Computed values

compound	space group	theory	density of states at the Fermi energy including spin-orbit interaction [per eV per atom]
NaMnUSe4	Imma	r2SCAN+rVV10	0.37